Crystal  Symmetry  Functional  Calculated electronic band gap [eV]
monoclinic YCoSn2  P21/m, #11  r2SCAN  0.0